DFT results

| compound | space group | theory | calculated minimum direct band gap (G0W0+SOC) [eV] | calculated minimum direct gap minus fundamental gap from G0W0 with spin-orbit coupling [eV] |
|---|---|---|---|---|
| Sr6HfSe8 | Fm-3m | G₀W₀@r2SCAN (with r2SCAN's spin-orbit coupling added) | 3.62 | 0.00 |